low-density amorphous structure of InGaZnO4 at 5.24 grams per cubic centimetre, Ga atom (with a share of the trapped electrons; neighbours O at 1.89, 1.97 and 2.03 Å; nearest metal Zn at 2.46 Å; 2.71 Å from the defect) at interstitial H (charge -1; as a hydroxyl; nearest metals In at 2.6 Å, In at 2.6 Å, Ga at 2.7 Å, Ga at 2.8 Å and In at 2.8 Å) by HSE06 ΔSCF on r2SCAN geometries (remark: not checked against measurements; a learned potential made the glass; metals trap two of the electrons, and in HSE06 such forms are almost never as stable as charge +1; without the cell's charged background, about 0.2 eV higher per unit of positive charge) -> ΔBE(Ga 2p) relative to the Ga mean in the defect-free film -0.45 eV